Simulation summary

r²SCAN run on La4Ge3 (lanthanum germanide) (space group I-43d), (110) surface plane, top layer LaGe, then 2 La finished: work function = 2.77 eV
r2SCAN with HSE06 band edges run on monoclinic strontium metaniobate, Sr self-interstitial (remark: further charges may be stable) finished: zero phonon line (hole capture at charge +1) = 4.05 eV, relaxation energy (hole capture at charge +1) = 0.96 eV, mean phonon energy (hole capture at charge +1) = 69 meV, lower bound on the Huang Rhys factor (hole capture at charge +1) = 13.9, classical barrier to nonradiative capture (hole capture at charge +1) = 2.49 eV, emission peak if radiative (hole capture at charge +1) = 3.09 eV
r2SCAN+rVV10 with HSE06 band edges run on Cd4TeSeS2 (space group I-42m), Fe atom occupying a Cd lattice site finished: emission width at 300 K (electron capture at charge +1) = 0.27 eV
HSE run on Ba3P2Se8 (space group P2_1/c), F atom occupying a Se lattice site, Wyckoff position 4e at (0.12, 0.55, 0.15) finished: transition level above valence band (+1/-1) = 1.30 eV, transition level below conduction band (+1/-1) = 0.74 eV
r2SCAN with HSE06 band edges run on wurtzite-derived zinc silicon nitride, antisite Zn on the Si sublattice, in the growth regime where the defect forms most readily (remark: further charges may be stable) finished: formation energy with Fermi level at valence band top (charge +4) = 4.57 eV, formation energy with Fermi level at valence band top (charge +3) = 4.32 eV, formation energy with Fermi level at valence band top (charge +2) = 4.41 eV, formation energy with Fermi level at valence band top (charge +1) = 4.96 eV, formation energy with Fermi level at valence band top (charge -1) = 6.37 eV, formation energy with Fermi level at valence band top (charge -2) = 8.39 eV
r²SCAN run on intermetallic Y3Rh (space group Pnma), Mn at infinite dilution (remark: it replaces Rh) finished: heat of solution at saturation = 0.45 eV, change of volume = 6.6 Å³ per solute atom, solute moment = -3.8 μB
r²SCAN run on BeSiAsP (space group I212121), (001) surface, ending in half a plane of As over BeSi finished: outer atoms move out from slab middle (As) = 0.06 Å
r²SCAN run on diamond-cubic Ge (space group Fd-3m), In on Ge's site next to Sb on Ge's site finished: binding energy (positive if they attract) (In_Ge(-1) + Sb_Ge(+1) → In_Ge–Sb_Ge(0)) = 0.41 eV
r²SCAN run on PdSn (space group Pnma), Pd and Sn on each other's sites, charge: 0 finished: energy to exchange two nearby atoms = 2.20 eV
r2SCAN+rVV10 run on MgBeTe2 (magnesium beryllium telluride) (space group I-42d), (102) surface plane, top layer Te, then Mg2Be2Te2, from the bulk band edges finished: electron affinity = 3.28 eV
r2SCAN with HSE06 band edges run on AgCu2PS4 (space group Pmn21), interstitial S, in the growth that favours it most finished: formation energy with Fermi level in mid gap = 1.99 eV
r²SCAN run on lanthanum(III) sulfate(20-1) (space group C2/c), top layer half a layer of O, then O, La, O, O, S, O, SO2, O, S, O, O, La, O, 2 O and O, from the bulk band edges finished: electron affinity = 2.94 eV
HSE run on TaRuSb (space group F-43m), Sn on Sb's site finished: transition level above valence band (0/-1) = 0.01 eV, transition level below conduction band (0/-1) = 1.28 eV
r2SCAN+rVV10 run on Ba2Mg2P3 (barium magnesium phosphide) (space group C2/m), (10-1) surface plane, top layer Mg, then BaP finished: tensile surface stress averaged over directions = 0.5 N/m
r2SCAN+rVV10 run on Ge4SeS3(103) (space group Pm), top layer S (out of GeSeS), then Ge, Ge, half a layer of S and GeSeS, from the bulk band edges finished: ionization energy = 4.94 eV
r²SCAN run on NiSi3P3(001) (space group P2_1), top layer Si, then SiP finished: work function = 4.95 eV